Simulation summary

Zn3HgSe2Te2 [P3m1, #156], +3% uniaxial strain along [11-20], other dimensions held by TPSSh → theoretical smallest direct gap 0.387 eV
Cu2C [Fm-3m, #225] by LDA → average volume per atom 9.7 Å3/atom
HfMnF6 [R-3, #148] by AM05 (remark: doubtful) → hole effective mass (harmonic mean over directions) 1.816 mₑ
Eu2FeH6 [Fm-3m], -1% biaxial strain in the (001) plane by PBEsol+SOC → maximum atom-resolved spin moment 6.504 μ_B, maximum absolute m_orb over all atomic sites 0.397 μ_B
LaSi2NbO8 [I-4, #82] by DSH+SOC → theoretical smallest direct gap 4.933 eV
SnZnZrAg [Pmmm, #47] by PET-MAD-S 1.6 (machine-learned potential) → Hill-averaged shear modulus G_H 43.98 GPa, Young's modulus (Voigt–Reuss–Hill average) 114.8 GPa, Hill-averaged Poisson ratio 0.305, polycrystalline longitudinal sound velocity 4.307 km s⁻¹, transverse sound velocity v_t of the polycrystalline aggregate 2.282 km s⁻¹, Debye temperature (elastic) 285.4 K
GaNaS2 [I4/mcm, #140] by HISS → hole effective mass (harmonic mean over directions) 0.831 mₑ, Hill-averaged shear modulus G_H 15.76 GPa, Young's modulus (Voigt–Reuss–Hill average) 41.24 GPa, elastic stiffness coefficient c11 64.58 GPa, elastic stiffness coefficient c12 25.66 GPa, elastic stiffness coefficient c13 7.53 GPa
corundum V2O3 [R-3c], +2% biaxial strain in the (11-20) plane by optB88-vdW → DOS near E_F (about ±0.2 eV) 0.311 states/eV per atom, spin polarization near the Fermi level 18.80 %, maximum atom-resolved spin moment 1.037 μ_B; vs experimental value: unstrained V2O3 (R-3c): ordered moment = 1.2 μB (for V)
L12 Ni3Cr [Pm-3m, #221], +2% uniaxial strain along [001] by SevenNet-l3i5 (machine-learned potential) → min. optical phonon freq. at Γ (imag. as negative) 155.9 cm⁻¹
TlCaO6I [P312, #149] by PBEsol → elastic stiffness coefficient c33 93.59 GPa, elastic stiffness coefficient c44 33.31 GPa, Hill-averaged Poisson ratio 0.315, polycrystalline longitudinal sound velocity 4.734 km s⁻¹, transverse sound velocity v_t of the polycrystalline aggregate 2.460 km s⁻¹, Debye temperature (elastic) 339.3 K
Co2Ta [Cmmm, #65] by AM05 (remark: doubtful: it includes the strain energy of another functional's geometry) → heat of formation -0.26 eV atom⁻¹
SnCdCu2S2Se2 [Fmm2, #42] by PBEsol → min. optical phonon freq. at Γ (imag. as negative) 49.61 cm⁻¹, average κ_L at 300 K 5.391 W/mK, average lattice thermal conductivity of the isotopically pure crystal at 300 K 5.456 W/mK
MgCd4Te5 [Imm2, #44] by PBEsol → hole effective mass (harmonic mean over directions) 0.217 mₑ, Hill-averaged shear modulus G_H 13.53 GPa, Young's modulus (Voigt–Reuss–Hill average) 36.48 GPa, Hill-averaged Poisson ratio 0.348, polycrystalline longitudinal sound velocity 3.273 km s⁻¹
In2ZrHf3 [P-3m1, #164] by HSE06 → DOS near E_F (about ±0.4 eV) 0.749 states/eV per atom, Hill-averaged shear modulus G_H 54.78 GPa, Young's modulus (Voigt–Reuss–Hill average) 141.0 GPa, frequency of the highest optical mode at Γ in the computed cell 175.8 cm⁻¹, mixing energy relative to Zr2In and Hf2In in the P63/mmc structure 0.601 meV/atom, Hill-averaged Poisson ratio 0.287
Al3CuNiPt [P3m1, #156], +2.4% uniaxial strain along [1-100], other dimensions held by PBEsol → DOS near E_F (about ±0.2 eV) 0.252 states/eV per atom, direction-averaged Drude plasma frequency 5.897 eV, ρ_0λ averaged over transport directions 12.48 10⁻¹⁶ Ω m², stress along the uniaxial loading direction (positive for tension) 5.918 GPa
AlBN2 [Cm, #8], +1% biaxial strain in the (100) plane by LDA → E(ε) − E(0) 3.017 meV/atom, mean in-plane stress (negative in compression) 5.553 GPa